Within PBEsol, Ba/Zr co-doped CaTiO3 perovskite (6 Ba replacing Ca and 6 Zr replacing Ti per 8 f.u.) (single stress-free SQS cell, P1) (remark: not checked against measurements) is found to have a maximum zone-center optical frequency ω_max for the 40-atom cell excluding LO-TO splitting of 792 cm-1.